Relaxed structures from a DFT study of a free-standing (101) film of 6 cation layers cut from anatase (I41/amd) TiO2; 2×1 cell, bare, doped with 1 Sr for Ti and 1 O vacancy per 39 Å² cell

They can include metastable forms, forms that only their symmetry keeps from distorting, and reference structures, such as a clean host or a free molecule. Many lattices were held, and may come from another functional. Learned potentials proposed many of the starting structures, and made any amorphous part.

A film (47 O, 1 Sr and 23 Ti atoms), relaxed in r2SCAN+rVV10:
71
Lattice="7.5494 0 0 1.8873 5.1251 0 0 0 34" pbc="T T F"
O 3.808 3.213 7.018
O 7.584 3.213 7.016
O 3.809 0.2 7.666
O 7.583 0.2 7.666
Ti 3.809 4.812 7.881
Ti 7.583 4.813 7.877
O 1.921 1.651 8.422
O 5.696 1.651 8.421
Ti 3.809 2.035 8.435
Ti 7.584 2.033 8.433
O 3.81 3.877 9.387
O 7.584 3.878 9.385
O 3.809 1.63 10.476
O 7.584 1.631 10.473
Ti 3.811 3.378 11.318
Ti 7.583 3.382 11.307
O 1.922 3.787 11.397
O 5.697 3.786 11.398
O 1.923 0.154 11.949
O 5.696 0.155 11.947
Ti 3.81 0.526 12.044
Ti 7.585 0.52 12.039
O 3.811 2.339 12.859
O 7.583 2.342 12.853
O 3.809 0.153 13.999
O 7.583 0.155 13.99
Ti 3.814 1.95 14.787
Ti 7.579 1.965 14.759
O 1.922 2.347 14.887
O 5.697 2.345 14.893
O 3.812 3.825 15.46
O 7.582 3.826 15.457
Ti 1.924 4.188 15.573
Ti 5.695 4.205 15.589
O 7.585 0.908 16.34
O 3.811 0.902 16.356
O 1.923 3.855 17.494
O 5.693 3.854 17.521
Ti 7.572 0.575 18.222
Ti 3.823 0.543 18.297
O 1.923 0.939 18.388
O 5.699 0.943 18.391
O 3.816 2.409 18.99
O 7.58 2.411 18.969
Ti 1.926 2.766 19.085
Ti 5.698 2.809 19.127
O 1.912 4.627 19.819
O 5.718 4.619 19.871
O 1.912 2.459 21.005
O 5.695 2.463 21.061
Ti 1.893 4.31 21.662
O 3.82 4.676 21.846
Ti 5.705 4.257 21.858
O 7.584 4.662 21.898
O 3.82 1.021 22.531
O 7.585 1.01 22.455
Ti 1.935 1.383 22.637
Ti 5.705 1.426 22.664
O 1.958 3.243 23.361
O 5.721 3.196 23.457
O 1.855 0.555 24.374
O 5.807 0.881 24.538
Ti 2.789 4.173 24.779
O 3.789 2.899 25.469
Ti 5.848 2.827 25.612
O 7.662 3.078 25.715
Ti 7.592 5.086 26.072
O 5.772 4.596 26.317
O 1.992 4.796 26.308
Sr 2.083 1.458 26.519
O 5.667 1.573 26.984

A film (47 O, 1 Sr and 23 Ti atoms), relaxed in r2SCAN+rVV10:
71
Lattice="7.5494 0 0 1.8873 5.1251 0 0 0 33.9" pbc="T T F"
O 3.743 3.125 6.998
O 7.517 3.125 7
O 3.743 0.113 7.647
O 7.517 0.113 7.647
Ti 3.742 4.725 7.857
Ti 7.518 4.725 7.862
O 1.855 1.563 8.404
O 5.63 1.563 8.405
Ti 3.743 1.945 8.415
Ti 7.518 1.947 8.418
O 3.741 3.791 9.366
O 7.517 3.79 9.369
O 3.742 1.546 10.454
O 7.516 1.545 10.457
Ti 3.739 3.297 11.287
Ti 7.517 3.293 11.298
O 1.854 3.702 11.379
O 5.628 3.701 11.378
O 1.853 0.069 11.928
O 5.629 0.069 11.931
Ti 3.741 0.433 12.021
Ti 7.516 0.44 12.026
O 3.739 2.258 12.833
O 7.518 2.255 12.839
O 3.74 0.071 13.97
O 7.518 0.069 13.979
Ti 3.737 1.882 14.737
Ti 7.521 1.867 14.767
O 1.856 2.26 14.875
O 5.629 2.264 14.865
O 3.74 3.742 15.438
O 7.519 3.741 15.437
Ti 1.854 4.12 15.569
Ti 5.632 4.103 15.555
O 3.749 0.824 16.318
O 7.513 0.82 16.335
O 1.85 3.772 17.494
O 5.632 3.771 17.477
Ti 3.734 0.496 18.197
Ti 7.527 0.458 18.273
O 1.856 0.857 18.363
O 5.632 0.857 18.375
O 3.741 2.33 18.944
O 7.519 2.326 18.964
Ti 1.856 2.717 19.099
Ti 5.635 2.687 19.075
O 1.873 4.529 19.847
O 5.623 4.555 19.799
O 1.849 2.352 21.009
O 5.621 2.399 21.003
Ti 5.604 4.278 21.646
Ti 1.855 4.149 21.825
O 7.528 4.645 21.819
O 3.74 4.537 21.904
O 3.739 0.958 22.446
O 7.519 0.902 22.494
Ti 1.832 1.327 22.634
Ti 5.638 1.283 22.588
O 5.824 3.25 23.282
O 1.744 3.078 23.383
O 1.867 0.759 24.502
O 5.614 1.067 24.551
Ti 5.729 2.848 25.007
O 3.753 2.977 25.146
Ti 1.909 2.544 25.529
O 7.54 2.872 25.602
Ti 3.769 4.824 26.021
O 5.434 4.144 26.479
O 2.128 4.21 26.572
Sr 7.546 5.094 26.667
O 2.036 1.359 26.902

A film (47 O, 1 Sr and 23 Ti atoms), relaxed in r2SCAN+rVV10:
71
Lattice="7.5494 0 0 1.8873 5.1251 0 0 0 34.5" pbc="T T F"
O 3.755 3.163 7.025
O 7.534 3.164 7.017
O 3.757 0.15 7.671
O 7.532 0.151 7.67
Ti 3.759 4.762 7.887
Ti 7.53 4.765 7.875
O 1.87 1.602 8.426
O 5.644 1.603 8.42
Ti 3.757 1.987 8.444
Ti 7.532 1.983 8.435
O 3.76 3.827 9.393
O 7.528 3.832 9.384
O 3.759 1.583 10.488
O 7.529 1.585 10.47
Ti 3.761 3.324 11.324
Ti 7.526 3.341 11.299
O 1.869 3.74 11.395
O 5.644 3.741 11.405
O 1.871 0.109 11.951
O 5.642 0.106 11.956
Ti 7.534 0.468 12.036
Ti 3.754 0.478 12.068
O 7.528 2.298 12.846
O 3.761 2.295 12.872
O 3.746 0.109 14.022
O 7.543 0.113 13.983
Ti 7.521 1.939 14.734
Ti 3.767 1.897 14.805
O 1.873 2.309 14.886
O 5.643 2.305 14.902
O 7.526 3.789 15.44
O 3.764 3.776 15.508
Ti 1.875 4.14 15.565
Ti 5.646 4.161 15.642
O 7.522 0.881 16.319
O 3.773 0.857 16.379
O 1.814 3.829 17.483
O 5.696 3.826 17.58
Ti 7.491 0.541 18.159
Ti 3.761 0.483 18.326
O 1.875 0.894 18.353
O 5.643 0.9 18.429
O 7.534 2.329 19.048
O 3.777 2.405 18.957
Ti 1.905 2.752 19.122
Ti 5.649 2.751 19.246
O 1.912 4.598 19.838
O 5.642 4.586 19.976
O 1.935 1.969 20.835
O 5.657 2.33 21.112
Ti 0.936 0.472 21.157
O 3.734 4.307 21.966
Ti 5.712 4.273 21.993
O 7.562 4.487 22.184
O 7.597 1.138 22.559
Ti 5.655 1.215 22.645
O 3.8 0.888 22.668
Sr 2.024 2.862 23.026
O 5.553 3.093 23.592
O 5.826 0.875 24.663
O 1.675 1.265 25.032
Ti 5.61 2.862 25.461
O 3.463 3.294 25.54
O 7.52 3.208 25.705
Ti 5.578 0.099 26.209
O 5.535 4.646 26.249
Ti 1.756 0.034 26.27
Ti 1.765 2.78 26.283
O 1.746 4.683 26.783
O 5.369 1.731 26.945
O 1.871 1.482 27.483

A film (47 O, 1 Sr and 23 Ti atoms), relaxed in r2SCAN+rVV10:
71
Lattice="7.5494 0 0 1.8873 5.1251 0 0 0 34.6" pbc="T T F"
O 3.757 3.217 6.995
O 7.538 3.216 6.983
O 3.759 0.207 7.632
O 7.536 0.208 7.634
Ti 7.532 4.819 7.835
Ti 3.762 4.818 7.856
O 1.874 1.655 8.401
O 5.647 1.657 8.39
Ti 3.761 2.043 8.413
Ti 7.535 2.036 8.405
O 7.529 3.893 9.348
O 3.766 3.882 9.363
O 7.533 1.646 10.438
O 3.763 1.64 10.462
Ti 3.766 3.385 11.299
Ti 7.53 3.4 11.257
O 1.873 3.802 11.36
O 5.648 3.799 11.377
O 1.877 0.166 11.925
O 5.644 0.168 11.924
Ti 3.759 0.54 12.037
Ti 7.536 0.522 12.017
O 3.761 2.353 12.847
O 7.538 2.366 12.81
O 7.541 0.181 13.948
O 3.753 0.172 14.005
Ti 7.526 2.009 14.687
Ti 3.773 1.959 14.783
O 1.879 2.369 14.865
O 5.646 2.371 14.868
O 7.528 3.85 15.426
O 3.77 3.843 15.459
Ti 1.879 4.197 15.556
Ti 5.648 4.225 15.611
O 7.517 0.961 16.271
O 3.794 0.912 16.374
O 1.864 3.927 17.44
O 5.638 3.87 17.566
Ti 7.513 0.67 18.104
Ti 3.753 0.515 18.315
O 1.893 0.987 18.314
O 5.639 0.895 18.444
O 3.786 2.407 18.948
O 7.516 2.461 18.901
Ti 1.895 2.784 19.07
Ti 5.638 2.767 19.199
O 2.017 4.769 19.712
O 5.56 4.543 20.018
O 1.889 2.601 20.868
O 5.622 2.241 21.103
Ti 1.968 4.464 21.449
Ti 5.474 4.063 21.95
O 7.756 4.329 22.083
O 3.676 4.1 22.24
O 7.577 0.963 22.412
Ti 5.762 1.114 22.636
O 3.923 0.584 22.682
Sr 2.079 1.887 23.112
O 5.632 2.842 23.637
O 5.892 0.563 24.68
O 1.656 0.782 25.199
Ti 5.723 2.492 25.503
O 3.519 2.844 25.69
O 7.609 2.832 25.722
Ti 7.54 4.863 26.219
O 5.618 4.267 26.316
Ti 1.827 2.371 26.396
Ti 3.696 4.719 26.452
O 1.791 4.262 26.898
O 5.501 1.345 26.997
O 1.942 1.077 27.617

A film (47 O, 1 Sr and 23 Ti atoms), relaxed in r2SCAN+rVV10:
71
Lattice="7.5494 0 0 1.8873 5.1251 0 0 0 34" pbc="T T F"
O 3.607 3.011 6.983
O 7.383 3.011 6.989
O 3.608 0 7.632
O 9.268 5.123 7.635
Ti 3.607 4.611 7.841
Ti 7.381 4.612 7.852
O 1.719 1.45 8.391
O 5.495 1.449 8.39
Ti 3.607 1.832 8.402
Ti 7.382 1.834 8.404
O 3.609 3.68 9.349
O 7.378 3.674 9.358
O 3.612 1.433 10.437
O 7.378 1.429 10.449
Ti 3.603 3.179 11.271
Ti 7.384 3.182 11.289
O 1.718 3.591 11.359
O 5.494 3.582 11.372
O 3.604 5.08 11.908
O 7.384 5.079 11.924
Ti 3.603 0.316 12.013
Ti 7.384 0.328 12.011
O 3.577 2.147 12.817
O 7.402 2.135 12.833
O 5.493 5.085 13.939
O 9.283 5.075 13.989
Ti 3.599 1.76 14.72
Ti 7.385 1.757 14.757
O 5.492 2.155 14.815
O 1.717 2.135 14.905
O 3.597 3.629 15.425
O 7.396 3.621 15.429
Ti 5.493 3.975 15.541
Ti 1.719 4.013 15.573
O 3.627 0.697 16.286
O 7.313 0.714 16.351
O 5.517 3.603 17.405
O 1.771 3.701 17.558
Ti 3.587 0.356 18.173
Ti 7.388 0.397 18.276
O 1.693 0.822 18.321
O 5.481 0.69 18.478
O 3.6 2.185 19.011
O 7.401 2.287 18.993
Ti 1.709 2.632 19.13
Ti 5.43 2.623 19.106
O 5.273 4.415 19.645
O 1.727 4.47 19.94
O 5.751 2.284 20.992
O 1.858 2.357 21.132
Sr 6.792 4.524 21.339
Ti 2.389 4.183 21.838
O 4.05 4.752 22.004
O 7.159 0.513 22.397
O 4.089 1.287 22.719
Ti 2.332 1.381 22.695
Ti 5.879 1.856 22.782
O 2.138 3.196 23.463
O 6.292 3.375 23.559
O 1.966 1 24.545
O 5.927 1.091 24.648
Ti 2.193 2.898 25.493
O 4.1 3.285 25.466
Ti 6.011 2.914 25.587
O 7.882 3.283 25.68
Ti 2.159 0.095 26.073
Ti 5.954 0.144 26.144
O 2.208 4.715 26.333
O 5.959 4.747 26.315
O 2.284 1.711 26.894
O 5.984 1.73 27.017

A film (47 O, 1 Sr and 23 Ti atoms), relaxed in r2SCAN+rVV10:
71
Lattice="7.5494 0 0 1.8873 5.1251 0 0 0 33.7" pbc="T T F"
O 3.747 2.959 6.976
O 7.518 2.96 6.982
O 5.633 5.07 7.631
O 9.406 5.07 7.63
Ti 3.743 4.558 7.837
Ti 7.52 4.559 7.846
O 1.857 1.398 8.38
O 5.633 1.397 8.384
Ti 3.745 1.779 8.395
Ti 7.52 1.782 8.396
O 3.741 3.625 9.344
O 7.523 3.62 9.352
O 3.746 1.379 10.43
O 7.518 1.374 10.441
Ti 3.742 3.125 11.266
Ti 7.522 3.125 11.282
O 1.857 3.531 11.363
O 5.632 3.532 11.355
O 3.741 5.026 11.904
O 7.522 5.022 11.916
Ti 3.742 0.261 12.003
Ti 7.52 0.273 12.004
O 3.742 2.089 12.812
O 7.521 2.081 12.824
O 5.625 5.021 13.935
O 1.868 5.025 13.978
Ti 3.739 1.705 14.716
Ti 7.528 1.703 14.753
O 5.633 2.083 14.845
O 1.858 2.101 14.856
O 3.739 3.563 15.439
O 7.528 3.576 15.411
Ti 5.632 3.928 15.534
Ti 1.861 3.958 15.557
O 3.721 0.639 16.273
O 7.542 0.657 16.343
O 5.674 3.584 17.428
O 1.818 3.613 17.522
Ti 3.764 0.339 18.172
Ti 7.484 0.334 18.276
O 5.645 0.748 18.312
O 1.846 0.706 18.406
O 3.753 2.212 18.837
O 7.52 2.13 19.149
Ti 1.868 2.554 19.078
Ti 5.615 2.637 19.104
O 5.721 4.397 19.695
O 1.728 4.373 19.886
O 2.327 2.247 21.041
O 5.303 2.174 21.055
Sr 4.24 0.084 21.829
Ti 2.207 4.125 21.757
O 3.752 4.985 21.819
O 7.691 3.141 22.123
O 7.189 0.64 22.445
Ti 1.348 1.591 22.494
Ti 6.15 2.281 22.609
O 2.26 3.133 23.387
O 5.422 3.626 23.578
O 5.338 1.182 24.148
O 1.779 0.999 24.304
O 7.476 3.247 25.206
Ti 1.799 2.896 25.306
Ti 5.499 2.98 25.399
Ti 5.535 0.149 25.63
O 3.663 3.247 25.721
O 9.301 4.774 25.849
Ti 1.756 0.119 25.861
O 5.592 4.781 26.087
O 5.691 1.605 26.641
O 1.697 1.676 26.724

A film (47 O, 1 Sr and 23 Ti atoms), relaxed in r2SCAN+rVV10:
71
Lattice="7.5494 0 0 1.8873 5.1251 0 0 0 35" pbc="T T F"
O 3.885 3.139 6.988
O 7.657 3.14 6.987
O 0.108 0.123 7.64
O 3.883 0.123 7.643
Ti 3.883 4.737 7.853
Ti 7.658 4.738 7.854
O 1.996 1.577 8.386
O 5.771 1.577 8.389
Ti 3.884 1.96 8.403
Ti 7.659 1.96 8.4
O 3.882 3.799 9.358
O 7.66 3.797 9.358
O 7.66 1.549 10.443
O 3.883 1.55 10.443
Ti 3.885 3.296 11.288
Ti 7.66 3.3 11.288
O 1.997 3.703 11.371
O 5.772 3.704 11.367
O 1.996 0.073 11.919
O 5.772 0.072 11.915
Ti 3.884 0.442 12.009
Ti 7.66 0.445 12.002
O 3.887 2.254 12.827
O 7.656 2.254 12.829
O 0.107 0.065 13.965
O 3.887 0.062 13.958
Ti 3.884 1.857 14.754
Ti 7.66 1.87 14.755
O 5.772 2.246 14.87
O 1.997 2.259 14.855
O 3.883 3.733 15.422
O 7.661 3.735 15.432
Ti 2.002 4.116 15.531
Ti 5.768 4.107 15.545
O 3.863 0.802 16.316
O 7.682 0.808 16.325
O 5.763 3.746 17.464
O 2.001 3.755 17.483
Ti 3.888 0.413 18.245
Ti 7.648 0.453 18.249
O 5.77 0.833 18.313
O 1.999 0.809 18.406
O 3.88 2.31 18.904
O 7.663 2.289 18.954
Ti 2.01 2.682 19.03
Ti 5.763 2.658 19.066
O 5.86 4.483 19.807
O 1.909 4.528 19.854
O 5.693 2.248 20.984
O 2.067 2.362 20.967
Ti 5.772 3.85 21.684
O 4.009 4.644 21.695
Ti 1.793 4.206 21.759
O 7.581 4.43 21.945
Ti 1.887 1.209 22.387
O 7.743 0.736 22.733
O 1.917 3.017 23.372
O 5.616 3.517 23.534
O 3.146 0.903 23.805
Sr 5.694 1.103 24.001
Ti 4.963 4.456 25.02
Ti 2.394 2.408 25.079
O 4.037 2.898 25.532
O 7.101 2.032 25.792
O 1.657 4.01 25.846
O 1.946 0.74 25.96
O 6.424 4.693 25.954
Ti 7.792 0.909 26.95
Ti 7.791 3.761 26.968
O 6.449 0.054 27.916
O 8.234 2.301 28.013

A film (47 O, 1 Sr and 23 Ti atoms), relaxed in r2SCAN+rVV10:
71
Lattice="7.5494 0 0 1.8873 5.1251 0 0 0 34" pbc="T T F"
O 3.718 3.292 6.981
O 7.506 3.294 6.989
O 3.725 0.271 7.638
O 7.501 0.271 7.649
Ti 3.727 4.887 7.859
Ti 7.5 4.887 7.866
O 1.839 1.725 8.395
O 5.612 1.728 8.378
Ti 3.725 2.112 8.388
Ti 7.5 2.112 8.396
O 3.736 3.935 9.355
O 7.491 3.944 9.367
O 3.738 1.683 10.437
O 7.483 1.689 10.432
Ti 3.729 3.437 11.298
Ti 7.495 3.44 11.313
O 1.836 3.843 11.353
O 5.614 3.845 11.382
O 1.839 0.219 11.888
O 5.609 0.204 11.957
Ti 3.72 0.604 11.989
Ti 7.505 0.591 11.964
O 3.723 2.392 12.821
O 7.512 2.365 12.828
O 7.554 0.14 13.935
O 3.652 0.197 13.987
Ti 3.745 1.917 14.794
Ti 7.467 1.946 14.797
O 5.596 2.495 14.771
O 1.858 2.368 14.884
Ti 1.79 4.242 15.485
O 7.499 3.827 15.556
Ti 5.668 4.287 15.617
O 3.716 3.98 15.768
O 4.017 0.946 16.298
O 7.289 0.873 16.257
O 1.85 3.662 17.494
O 5.538 3.831 17.525
Ti 3.64 4.237 17.802
Sr 5.785 0.245 18.199
O 1.83 0.774 18.453
O 7.3 2.409 18.981
O 3.769 2.895 19.061
Ti 1.599 2.486 19.179
Ti 5.661 3.142 19.485
O 9.072 4.353 19.996
O 5.927 4.7 20.155
O 1.869 2.176 21.028
O 5.528 2.323 21.162
Ti 1.814 4.114 21.763
O 3.711 4.452 21.962
Ti 5.594 4.14 22.132
O 7.498 4.438 22.228
O 7.477 0.862 22.492
O 3.71 0.836 22.697
Ti 5.622 1.212 22.729
Ti 1.802 1.262 22.667
O 1.832 2.926 23.48
O 5.583 2.968 23.587
O 1.764 0.672 24.579
O 5.649 0.73 24.639
Ti 1.818 2.536 25.506
Ti 5.592 2.549 25.626
O 3.705 2.912 25.586
O 7.483 2.934 25.583
Ti 3.692 4.892 26.103
Ti 7.497 4.885 26.13
O 1.819 4.366 26.327
O 5.595 4.389 26.333
O 1.818 1.366 26.944
O 5.594 1.352 27.019

A film (47 O, 1 Sr and 23 Ti atoms), relaxed in r2SCAN+rVV10:
71
Lattice="7.5494 0 0 1.8873 5.1251 0 0 0 34" pbc="T T F"
O 3.539 2.971 6.999
O 7.284 2.976 7.012
O 9.18 5.091 7.637
O 5.413 5.084 7.666
Ti 3.514 4.571 7.849
Ti 7.302 4.577 7.878
O 1.631 1.413 8.392
O 5.415 1.41 8.428
Ti 3.519 1.788 8.427
Ti 7.3 1.8 8.423
O 7.329 3.63 9.381
O 3.478 3.654 9.364
O 3.513 1.406 10.436
O 7.314 1.388 10.493
Ti 3.512 3.145 11.271
Ti 7.297 3.145 11.314
O 5.404 3.565 11.328
O 1.63 3.539 11.442
O 7.308 5.04 11.934
O 3.511 5.05 11.939
Ti 3.519 0.264 12.026
Ti 7.296 0.3 12.06
O 3.552 2.103 12.811
O 7.207 2.119 12.877
O 5.433 4.999 13.909
O 9.232 5.098 14.073
Ti 3.49 1.726 14.696
Ti 7.3 1.775 14.801
O 1.601 2.215 14.825
O 5.388 2.059 15.024
O 3.51 3.566 15.52
O 7.315 3.681 15.505
Ti 1.623 4.015 15.646
Ti 5.339 4.004 15.612
O 3.254 0.668 16.158
O 7.319 0.74 16.452
O 5.667 3.676 17.491
O 1.788 3.763 17.666
Sr 4.833 0.819 17.803
Ti 0.44 0.467 18.33
O 2.094 1.055 18.535
O 7.06 1.894 18.9
O 4.041 2.687 19.244
Ti 2.284 2.781 19.26
Ti 5.823 3.259 19.29
O 2.099 4.64 19.969
O 6.246 4.82 20.008
O 1.965 2.508 21.117
O 5.9 2.615 21.183
Ti 2.148 4.379 21.925
Ti 5.978 4.403 21.98
O 4.053 4.754 21.969
O 7.837 4.753 22.139
O 4.041 1.149 22.584
O 7.812 1.09 22.622
Ti 2.15 1.499 22.682
Ti 5.936 1.562 22.701
O 2.21 3.257 23.49
O 5.947 3.3 23.554
O 2.161 1.019 24.603
O 5.91 1.052 24.631
Ti 2.172 2.879 25.542
Ti 5.947 2.881 25.587
O 4.058 3.26 25.59
O 7.836 3.268 25.565
Ti 2.165 0.1 26.122
Ti 5.94 0.103 26.127
O 2.169 4.713 26.319
O 5.944 4.714 26.354
O 2.166 1.708 26.966
O 5.964 1.698 27.001

A film (47 O, 1 Sr and 23 Ti atoms), relaxed in r2SCAN+rVV10:
71
Lattice="7.5494 0 0 1.8873 5.1251 0 0 0 34" pbc="T T F"
O 7.16 2.88 6.997
O 3.416 2.868 7.08
O 9.058 5.001 7.635
O 5.273 4.98 7.728
Ti 7.162 4.473 7.847
Ti 3.379 4.479 7.925
O 1.514 1.313 8.441
O 5.277 1.318 8.434
Ti 7.166 1.685 8.431
Ti 3.396 1.701 8.497
O 7.197 3.55 9.36
O 3.3 3.555 9.444
O 7.188 1.265 10.415
O 3.439 1.344 10.585
Ti 7.136 3.03 11.245
Ti 3.398 3.094 11.377
O 5.25 3.548 11.366
O 1.484 3.391 11.565
O 7.16 4.921 12.02
O 3.415 5.032 12.025
Ti 3.392 0.226 12.149
Ti 7.098 0.221 12.105
O 6.894 2.001 12.705
O 3.417 2.077 12.988
O 9.316 4.996 14.002
O 5.455 5.091 14.183
Sr 0.956 2.132 14.319
Ti 4.104 1.786 14.858
O 5.755 2.376 15.07
O 3.169 3.216 15.422
O 7.702 4.003 15.765
Ti 5.945 4.099 15.793
Ti 1.931 4.578 15.798
O 3.868 0.846 16.485
O 0.475 1.026 16.508
O 5.638 3.854 17.651
O 2.01 3.962 17.707
Ti 3.923 0.606 18.427
Ti 7.755 0.634 18.455
O 5.831 0.992 18.476
O 2.065 0.987 18.648
O 3.928 2.438 19.147
O 7.707 2.496 19.111
Ti 5.818 2.824 19.24
Ti 2.051 2.897 19.247
O 5.882 4.639 19.996
O 2.062 4.685 20.05
O 2.032 2.489 21.174
O 5.822 2.462 21.155
Ti 2.06 4.293 21.995
Ti 5.838 4.287 21.964
O 3.953 4.663 22.057
O 7.721 4.656 22.084
O 3.946 1.027 22.606
O 7.721 1.029 22.637
Ti 2.061 1.435 22.702
Ti 5.832 1.432 22.709
O 5.832 3.184 23.536
O 2.076 3.183 23.556
O 2.069 0.933 24.632
O 5.824 0.939 24.634
Ti 2.064 2.778 25.586
Ti 5.838 2.778 25.586
O 3.953 3.161 25.605
O 7.725 3.163 25.591
Ti 2.064 0 26.139
Ti 7.723 5.124 26.14
O 2.062 4.613 26.35
O 5.84 4.612 26.357
O 2.06 1.599 27.003
O 5.845 1.6 27.002

A film (47 O, 1 Sr and 23 Ti atoms), relaxed in r2SCAN+rVV10:
71
Lattice="7.5494 0 0 1.8873 5.1251 0 0 0 34.2" pbc="T T F"
O 3.87 3.192 6.978
O 7.609 3.187 7.046
O 0.075 0.192 7.646
O 3.859 0.188 7.646
Ti 3.843 4.803 7.811
Ti 7.643 4.792 7.893
O 1.963 1.635 8.391
Ti 3.854 2.005 8.405
O 5.744 1.632 8.457
Ti 7.631 2.027 8.481
O 3.818 3.886 9.332
O 7.675 3.867 9.404
O 3.809 1.63 10.432
O 7.656 1.638 10.548
Ti 3.8 3.393 11.192
Ti 7.627 3.325 11.344
O 5.744 3.787 11.309
O 1.959 3.783 11.437
O 1.958 0.112 11.98
O 5.757 0.183 11.97
Ti 3.896 0.502 12.032
Ti 7.639 0.5 12.234
O 3.889 2.363 12.829
O 7.648 2.363 12.972
O 5.735 4.847 13.784
O 0.148 0.122 14.109
Ti 4.749 3.382 14.183
O 5.735 2.116 14.938
Ti 7.726 2.09 14.947
O 2.027 2.303 15.214
O 7.689 3.841 15.581
O 3.926 4.056 15.635
Ti 1.992 4.14 15.709
Sr 4.062 0.611 15.949
O 7.568 0.957 16.569
O 1.961 3.919 17.744
O 5.701 4.185 18.017
Ti 7.592 0.658 18.379
O 5.592 1.097 18.525
O 1.957 1.025 18.6
Ti 3.769 0.61 19.054
O 7.56 2.457 19.225
Ti 1.886 2.962 19.343
O 3.791 2.558 19.38
Ti 5.695 2.903 19.352
O 1.837 4.668 20.139
O 5.715 4.658 20.427
O 1.889 2.415 21.302
O 5.678 2.414 21.365
Ti 1.898 4.208 22.114
Ti 5.646 4.171 22.343
O 3.771 4.556 22.272
O 7.561 4.56 22.32
O 3.773 0.939 22.849
O 7.561 0.953 22.773
Ti 5.68 1.318 22.867
Ti 1.885 1.388 22.862
O 1.893 3.087 23.711
O 5.663 3.056 23.804
O 1.873 0.822 24.804
O 5.684 0.81 24.832
Ti 1.893 2.636 25.773
Ti 5.663 2.628 25.833
O 3.777 3.018 25.796
O 7.554 3.019 25.809
Ti 3.774 4.992 26.302
Ti 7.558 4.977 26.319
O 1.895 4.479 26.53
O 5.661 4.478 26.538
O 5.66 1.439 27.222
O 1.896 1.458 27.182

A film (47 O, 1 Sr and 23 Ti atoms), relaxed in r2SCAN+rVV10:
71
Lattice="7.5494 0 0 1.8873 5.1251 0 0 0 34.2" pbc="T T F"
O 4.067 3.091 6.987
O 7.851 3.086 6.98
O 0.295 0.077 7.633
O 4.07 0.079 7.625
Ti 7.84 4.69 7.828
Ti 4.073 4.69 7.853
O 2.183 1.527 8.397
O 5.957 1.528 8.38
Ti 4.071 1.917 8.405
Ti 7.844 1.903 8.401
O 7.829 3.762 9.343
O 4.077 3.755 9.356
O 4.08 1.512 10.445
O 7.837 1.513 10.44
Ti 7.834 3.272 11.242
Ti 4.066 3.251 11.304
O 2.174 3.682 11.343
O 5.956 3.659 11.383
O 2.179 0.031 11.916
O 5.956 0.042 11.926
Ti 0.293 0.386 12.024
Ti 4.063 0.414 12.014
O 4 2.222 12.836
O 7.876 2.235 12.805
O 4.073 0.031 13.948
O 0.323 0.052 14
Ti 7.846 1.834 14.644
Ti 4.065 1.808 14.811
O 5.934 2.234 14.776
O 2.17 2.229 14.946
O 7.846 3.705 15.459
Ti 5.985 4.1 15.534
O 4.057 3.745 15.552
Ti 2.152 4.051 15.716
O 4.038 0.711 16.315
O 7.673 0.871 16.352
O 5.981 3.295 17.39
O 2.226 3.764 17.562
Ti 6.77 1.744 17.753
Sr 4.323 5.094 18.144
O 5.706 0.678 18.791
O 8.176 1.984 18.838
O 3.567 2.235 19.302
Ti 1.985 3.129 19.323
Ti 4.736 1.132 20.209
O 2.174 4.698 20.235
O 5.424 4.887 20.311
O 1.703 2.509 21.311
O 5.539 2.462 21.359
O 7.463 4.899 21.884
Ti 1.819 4.344 22.021
Ti 5.489 4.299 22.116
O 3.699 4.633 22.397
O 3.698 1.085 22.752
O 7.47 1.028 22.885
Ti 1.816 1.537 22.882
Ti 5.658 1.484 23.013
O 1.727 3.223 23.713
O 5.721 3.227 23.754
O 1.863 0.999 24.83
O 5.508 0.947 24.858
Ti 1.821 2.838 25.745
O 3.71 3.232 25.744
Ti 5.587 2.84 25.807
O 7.477 3.205 25.844
Ti 1.818 0.074 26.334
Ti 5.583 0.037 26.386
O 1.819 4.683 26.53
O 5.585 4.643 26.605
O 1.83 1.674 27.187
O 5.588 1.651 27.22
